Simulation summary

Crystal  Space group  Case  Functional  Remark  Work function [eV]
HfZr2Cu  P4/mmm  (110) surface, 4.4 Å film  hybrid DFT (HSE06)  -  3.99
TiMo2Al2  -  (100) film, about 10 Å thick (on the ordered crystal's own axes)  HISS  -  4.16
Ga₂Mg  -  thin film exposing the (0001) face, about 10 Å thick  TASK  -  4.59
(101) Pt₄Ta surface  No. 87  13.3 Å film  DFT (LDA)  -  5.45
Pd₃Ca₂  -  thin film exposing the (110) face, about 9 Å thick, with Ba for the outermost Ca  hybrid DFT (HSE06)  -  2.52
NiAs-type NbS  P63/mmc  (11-20) surface, 6.5 Å film  DFT (PBEsol)  -  3.98
TiTaMn  I4mm  (110) surface, 10.7 Å film  hybrid DFT (HSE06)  -  4.52
Cr₂W  -  thin film exposing the (101̄0) face, about 8 Å thick, with Mo for the outermost Cr  HISS  -  4.52
(100) NiPt₂Y₃ surface  No. 11  10.9 Å film  HISS  -  2.97
(112̄0) ZnNiBe₆ surface  No. 166  7.3 Å film  r²SCAN+rVV10  -  5.06
(101̄0) PtY₃Mg₃Si₂ surface  No. 189  12.4 Å film  hybrid DFT (HSE06)  -  2.87
TaSiP  -  (100) film, about 8 Å thick (on the ordered crystal's own axes)  DFT (r2SCAN)  -  4.69
SnCu₃  -  thin film exposing the (0001) face, about 8 Å thick  DFT (r2SCAN)  doubtful: the k-mesh, or the interpolation on it, may be too coarse  4.58
(112̄0) AuSrAs surface  No. 194  6.7 Å film  DFT (r2SCAN)  -  4.00
(110) Al₅Ni₂PtCo₂ surface  No. 123  6.0 Å film  vdW-DF2  -  5.02
(100) Sn₃IrLa surface  No. 107  11.9 Å film  DFT (PBEsol)  -  4.04
(100) Pd₂ThGe₂ surface  No. 139  6.4 Å film  MS-PBEl  -  4.04
HfMoN  P4/nmm  (110) surface, 9.0 Å film  hybrid DFT (HSE06)  -  3.64
CdMgS₂  -  thin film exposing the (010) face, about 13 Å thick, with Hg for the outermost Mg  DFT (r2SCAN)  doubtful  4.99
(010) IrTiSc surface  No. 62  8.6 Å film  hybrid DFT (HSE06)  -  3.80
(010) NiCuMg₂Ge₂ surface  No. 72  6.2 Å film  r²SCAN+rVV10  -  3.68
Cu2InSn  Pmmn  (001) surface, 14.3 Å film  DFT (LDA)  -  4.19
AsP  No. 12  isolated sheet, 5 layers  DFT (PBEsol)  doubtful  4.45
CoSn₂ (cobalt distannide)  -  thin film exposing the (100) face, about 13 Å thick, with Ge for the outermost Sn  DFT (r2SCAN)  -  4.68